According to DFT (PBEsol), YScTa₂Ir₄SbP₃ (Pm, No. 6) has a volume of 18.3 Å³ per atom.